{"formula": "Si dangling bond (backed by two Si and one O) near the interface of SiO2 on Si(001) under 1.5% biaxial tension", "case": "0.7 Å into the Si from interface 2, total charge 0, reaction: Si• + H2 → Si-H + H", "xc": "HISS + transition-state theory with a kT/h prefactor", "remark": "one path at one site in one model; the released atom ends up bonded, not free; the same calculation in HSE06 missed its lab check", "lg(k_f/s⁻¹), ZPE-corrected, at 125 °C": 6.1, "lg(k_f/s⁻¹), ZPE-corrected, at 400 °C": 9.1}
{"formula": "a Si dangling bond (backed by three O) near the interface of SiO2 on the polar faces of 4H-SiC", "case": "4.6 Å into the amorphous SiO2 from interface 1, the Si face, (0001), of 4H-SiC against SiO2, total charge 0, reaction: Si-H + HCl → Si-Cl + H2", "xc": "RPBE + transition-state theory with a kT/h prefactor", "remark": "one path at one site in one model; not checked against measurements", "lg(k_f/s⁻¹), ZPE-corrected, at 125 °C": -3.2, "lg(k_f/s⁻¹), ZPE-corrected, at 400 °C": 3.6}
{"formula": "Ga3≡N• dangling bond near the Si₃N₄/polar GaN interfaces", "case": "0.8 Å into the GaN from interface 2, the N face, (000-1), of GaN against Si3N4, total charge 0, reaction: N-H → bare N + H on a nearby anion", "xc": "HISS + transition-state theory with a kT/h prefactor", "remark": "one path at one site in one model; not checked against measurements", "lg(k_f/s⁻¹), ZPE-corrected, at 125 °C": 2.2, "lg(k_f/s⁻¹), ZPE-corrected, at 400 °C": 6.8, "log10 of the backward rate constant in s⁻¹, including ZPE correction, at 125 °C": 4.0, "log10 of the backward rate constant in s⁻¹, including ZPE correction, at 400 °C": 7.9}
{"formula": "silicon dangling bond back-bonded to three oxygen atoms near the interface of SiO₂ with Si₀.₅Ge₀.₅(001) coherently strained to Si", "case": "3.6 Å into the amorphous SiO2 from interface 2, total charge 0, reaction: Si• + H2 → Si-H + H", "xc": "HSE06 + transition-state theory with a kT/h prefactor", "remark": "one path at one site in one model; this method missed its lab check", "lg(k_f/s⁻¹), ZPE-corrected, at 125 °C": 8.6, "lg(k_f/s⁻¹), ZPE-corrected, at 400 °C": 10.6}
{"formula": "regular Zn–O bond near the interface between amorphous InGaZnO₄ and amorphous SiO₂ on top of it", "case": "0.6 Å into the amorphous SiO2 from interface 1, total charge 0, reaction: Zn-O + HF → Zn-F + H-O", "xc": "r2SCAN + transition-state theory with a kT/h prefactor", "remark": "one path at one site in one model; not checked against measurements", "lg(k_f/s⁻¹), ZPE-corrected, at 125 °C": -1.6, "lg(k_f/s⁻¹), ZPE-corrected, at 400 °C": 4.6}
{"formula": "oxygen vacancy (V_O) close to the interface between amorphous Al₂O₃ and amorphous InGa₃Zn₂O₈", "case": "1.7 Å into the amorphous InGa3Zn2O8 from interface 2, total charge +2, reaction: H in the O vacancy + H on a nearby anion → the vacancy + H2", "xc": "r2SCAN + transition-state theory with a kT/h prefactor", "remark": "one path at one site in one model; may include a change elsewhere in the stack; the reactants have a lower arrangement; not checked against measurements", "lg(k_f/s⁻¹), ZPE-corrected, at 125 °C": 10.5, "lg(k_f/s⁻¹), ZPE-corrected, at 400 °C": 11.7}
{"formula": "O vacancy near the Al₂O₃/Ga-terminated GaAs(001) interface", "case": "0.1 Å into the amorphous Al2O3 from interface 1, the upper cation-terminated (001) face of GaAs against Al2O3, total charge 0, reaction: the O vacancy + H2 → 2 H on its cations", "xc": "r2SCAN+rVV10 + transition-state theory with a kT/h prefactor", "remark": "one path at one site in one model; not checked against measurements", "lg(k_f/s⁻¹), ZPE-corrected, at 125 °C": 9.6, "lg(k_f/s⁻¹), ZPE-corrected, at 400 °C": 11.2, "log10 of the backward rate constant in s⁻¹, including ZPE correction, at 125 °C": -4.3, "log10 of the backward rate constant in s⁻¹, including ZPE correction, at 400 °C": 3.0}
{"formula": "an O vacancy near the interface of amorphous Al2O3 on bixbyite In2O3(001)", "case": "5.2 Å into the amorphous Al2O3 from interface 1, total charge +1, reaction: H in the O vacancy → the vacancy + H on a nearby anion", "xc": "r2SCAN + transition-state theory with a kT/h prefactor", "remark": "one path at one site in one model; may include a change elsewhere in the stack; not checked against measurements", "lg(k_f/s⁻¹), ZPE-corrected, at 125 °C": -18.3, "lg(k_f/s⁻¹), ZPE-corrected, at 400 °C": -5.3}
{"formula": "O vacancy near the interface of the (001) face of monoclinic HfO₂ on amorphous SiO₂", "case": "2.2 Å into the amorphous SiO2 from interface 1, total charge 0, reaction: Si-Si + H2O → Si-OH + H-Si", "xc": "r2SCAN + transition-state theory with a kT/h prefactor", "remark": "one path at one site in one model; a route with other bond changes is lower; an end point may not be fully relaxed; may include a change elsewhere in the stack; not checked against measurements", "lg(k_f/s⁻¹), ZPE-corrected, at 125 °C": -4.6, "lg(k_f/s⁻¹), ZPE-corrected, at 400 °C": 2.8, "log10 of the backward rate constant in s⁻¹, including ZPE correction, at 125 °C": -19.3, "log10 of the backward rate constant in s⁻¹, including ZPE correction, at 400 °C": -5.9}
{"formula": "Si dangling-bond centre with three Si neighbours near the interface of SiO₂ and Si₀.₇₅Ge₀.₂₅(001) strained to Si", "case": "0.8 Å into the Si0.75Ge0.25 from interface 2, total charge 0, reaction: Si• + HF → Si-F + H", "xc": "HISS + transition-state theory with a kT/h prefactor", "remark": "one path at one site in one model; the released atom ends up bonded, not free; not checked against measurements", "lg(k_f/s⁻¹), ZPE-corrected, at 125 °C": -0.7, "lg(k_f/s⁻¹), ZPE-corrected, at 400 °C": 5.1}
{"formula": "regular O atom near the a-HfO₂/a-InGaZn₄O₇ interface", "case": "1.8 Å into the amorphous InGaZn4O7 from interface 1, total charge +1, reaction: O-H → H on another O, sought towards the channel's middle", "xc": "HSE06 + transition-state theory with a kT/h prefactor", "remark": "one path at one site in one model; not checked against measurements", "lg(k_f/s⁻¹), ZPE-corrected, at 125 °C": 10.7, "lg(k_f/s⁻¹), ZPE-corrected, at 400 °C": 11.8}
{"formula": "a regular Al-O bond near the interface of amorphous Al2O3 on amorphous SiO2", "case": "0.6 Å into the amorphous Al2O3 from interface 1, total charge 0, reaction: Al-O + H2 → Al-H + H-O", "xc": "HSE06 + transition-state theory with a kT/h prefactor", "remark": "one path at one site in one model; not checked against measurements", "lg(k_f/s⁻¹), ZPE-corrected, at 125 °C": -11.3, "lg(k_f/s⁻¹), ZPE-corrected, at 400 °C": -1.2, "log10 of the backward rate constant in s⁻¹, including ZPE correction, at 125 °C": 4.9, "log10 of the backward rate constant in s⁻¹, including ZPE correction, at 400 °C": 8.4}
{"formula": "an O vacancy near the interface of orthorhombic Hf0.5Zr0.5O2(100) on amorphous SiO2", "case": "5.0 Å into the amorphous SiO2 from interface 1, total charge 0, reaction: Si-Si + H2 → Si-H + H-Si", "xc": "RPBE + transition-state theory with a kT/h prefactor", "remark": "one path at one site in one model; may include a change elsewhere in the stack; not checked against measurements", "lg(k_f/s⁻¹), ZPE-corrected, at 125 °C": -14.7, "lg(k_f/s⁻¹), ZPE-corrected, at 400 °C": -3.2, "log10 of the backward rate constant in s⁻¹, including ZPE correction, at 125 °C": -21.0, "log10 of the backward rate constant in s⁻¹, including ZPE correction, at 400 °C": -6.9}
{"formula": "an O vacancy near the interface of GeO2 on Ge(001)", "case": "2.1 Å into the amorphous GeO2 from interface 1, total charge 0, reaction: Ge-Ge + H2 → Ge-H + H-Ge", "xc": "r2SCAN + transition-state theory with a kT/h prefactor", "remark": "one path at one site in one model; may include a change elsewhere in the stack; not checked against measurements", "lg(k_f/s⁻¹), ZPE-corrected, at 125 °C": -19.0, "lg(k_f/s⁻¹), ZPE-corrected, at 400 °C": -5.7, "log10 of the backward rate constant in s⁻¹, including ZPE correction, at 125 °C": -10.7, "log10 of the backward rate constant in s⁻¹, including ZPE correction, at 400 °C": -0.8}
{"formula": "Ge3≡Ge• dangling bond near the SiO₂/Ge(001) interface", "case": "0.7 Å into the Ge from interface 1, total charge +1, reaction: Ge-H + H in a bond of the channel → bare Ge + H2", "xc": "r2SCAN + transition-state theory with a kT/h prefactor", "remark": "one path at one site in one model; not checked against measurements", "lg(k_f/s⁻¹), ZPE-corrected, at 125 °C": 2.6, "lg(k_f/s⁻¹), ZPE-corrected, at 400 °C": 7.0, "log10 of the backward rate constant in s⁻¹, including ZPE correction, at 125 °C": 4.8, "log10 of the backward rate constant in s⁻¹, including ZPE correction, at 400 °C": 8.3}
{"formula": "an O dangling bond (backed by two Hf) near the interface of amorphous HfO2 on monolayer WSe2", "case": "1.2 Å into the amorphous HfO2 from interface 2, total charge 0, reaction: O-H → bare O + H on a nearby anion", "xc": "RPBE + transition-state theory with a kT/h prefactor", "remark": "one path at one site in one model; not checked against measurements", "lg(k_f/s⁻¹), ZPE-corrected, at 125 °C": 9.4, "lg(k_f/s⁻¹), ZPE-corrected, at 400 °C": 11.1}
{"formula": "an O vacancy near the interface of amorphous HfO2 on amorphous Al2O3", "case": "5.5 Å into the amorphous HfO2 from interface 1, total charge +1, reaction: H in the O vacancy → the vacancy + H on a nearby anion", "xc": "r2SCAN + transition-state theory with a kT/h prefactor", "remark": "one path at one site in one model; not checked against measurements", "lg(k_f/s⁻¹), ZPE-corrected, at 125 °C": -25.7, "lg(k_f/s⁻¹), ZPE-corrected, at 400 °C": -9.7, "log10 of the backward rate constant in s⁻¹, including ZPE correction, at 125 °C": 3.0, "log10 of the backward rate constant in s⁻¹, including ZPE correction, at 400 °C": 7.3}
{"formula": "oxygen vacancy (V_O) close to the interface between amorphous Al₂O₃ and amorphous InGaZn₄O₇", "case": "1.4 Å into the amorphous InGaZn4O7 from interface 2, total charge +2, reaction: H in the O vacancy + H on a nearby anion → the vacancy + H2", "xc": "HISS + transition-state theory with a kT/h prefactor", "remark": "one path at one site in one model; not checked against measurements", "lg(k_f/s⁻¹), ZPE-corrected, at 125 °C": 1.5, "lg(k_f/s⁻¹), ZPE-corrected, at 400 °C": 6.4, "log10 of the backward rate constant in s⁻¹, including ZPE correction, at 125 °C": 7.6, "log10 of the backward rate constant in s⁻¹, including ZPE correction, at 400 °C": 10.0}
{"formula": "an O vacancy near the interface of amorphous Al2O3 on ZnO(11-20)", "case": "1.7 Å into the amorphous Al2O3 from interface 1, total charge +1, reaction: H in the O vacancy → the vacancy + H on a nearby anion", "xc": "HISS + transition-state theory with a kT/h prefactor", "remark": "one path at one site in one model; not checked against measurements", "lg(k_f/s⁻¹), ZPE-corrected, at 125 °C": -16.8, "lg(k_f/s⁻¹), ZPE-corrected, at 400 °C": -4.5, "log10 of the backward rate constant in s⁻¹, including ZPE correction, at 125 °C": 10.9, "log10 of the backward rate constant in s⁻¹, including ZPE correction, at 400 °C": 12.0}
{"formula": "Si2N• center near the Si₃N₄/Si(001) interface", "case": "0.4 Å into the Si from interface 1, total charge 0, reaction: N• + H2 → N-H + H", "xc": "HSE06 + transition-state theory with a kT/h prefactor", "remark": "one path at one site in one model; the released atom ends up bonded, not free; the reactants have a lower arrangement; not checked against measurements", "lg(k_f/s⁻¹), ZPE-corrected, at 125 °C": 10.6, "lg(k_f/s⁻¹), ZPE-corrected, at 400 °C": 11.8}
{"formula": "a Ge dangling bond (backed by three Ge) near the interface of Al2O3 on Ge(001)", "case": "0.7 Å into the Ge from interface 1, the upper (001) face of Ge against Al2O3, total charge 0, reaction: Ge-H → bare Ge + H in a nearby bond", "xc": "RPBE + transition-state theory with a kT/h prefactor", "remark": "one path at one site in one model; the bonds that change differ from those named; may include a change elsewhere in the stack; more than one step, with one saddle converged; not checked against measurements", "lg(k_f/s⁻¹), ZPE-corrected, at 125 °C": 3.9, "lg(k_f/s⁻¹), ZPE-corrected, at 400 °C": 7.8}
{"formula": "Si₄O₅N₂ on (001)-oriented Si", "case": "Si dangling bond (backed by three Si, a model of the Pb1 centre) near the interface, 1.0 Å into the Si from interface 2, total charge -1, reaction: Si-H + H in a bond of the channel → bare Si + H2", "xc": "r2SCAN + transition-state theory with a kT/h prefactor", "remark": "one path at one site in one model; the bonds that change differ from those named; the same calculation in HSE06 missed its lab check", "lg(k_f/s⁻¹), ZPE-corrected, at 125 °C": -2.1, "lg(k_f/s⁻¹), ZPE-corrected, at 400 °C": 4.2, "log10 of the backward rate constant in s⁻¹, including ZPE correction, at 125 °C": 8.3, "log10 of the backward rate constant in s⁻¹, including ZPE correction, at 400 °C": 10.4}
{"formula": "near-interface O vacancy in Al₂O₃/Si(001)", "case": "0.2 Å into the amorphous Al2O3 from interface 1, the upper (001) face of Si against Al2O3, total charge 0, reaction: among the atoms of the O vacancy + H2, a step that breaks Si-Si, Al-O, O-Al, O-Al and H-H and forms Si-H, Si-H, Si-H and Al-H", "xc": "HISS + transition-state theory with a kT/h prefactor", "remark": "one path at one site in one model; a more direct path may be much lower; not checked against measurements", "lg(k_f/s⁻¹), ZPE-corrected, at 125 °C": -11.0, "lg(k_f/s⁻¹), ZPE-corrected, at 400 °C": -1.0, "log10 of the backward rate constant in s⁻¹, including ZPE correction, at 125 °C": -2.8, "log10 of the backward rate constant in s⁻¹, including ZPE correction, at 400 °C": 3.9}
{"formula": "oxygen vacancy (V_O) close to the interface between amorphous Al₂O₃ and amorphous InGaZnO₄", "case": "2.5 Å into the amorphous InGaZnO4 from interface 2, total charge +2, reaction: H in the O vacancy + H on a nearby anion → the vacancy + H2", "xc": "HISS + transition-state theory with a kT/h prefactor", "remark": "one path at one site in one model; an end point may not be fully relaxed; the reactants have a lower arrangement; not checked against measurements", "lg(k_f/s⁻¹), ZPE-corrected, at 125 °C": 0.1, "lg(k_f/s⁻¹), ZPE-corrected, at 400 °C": 5.6}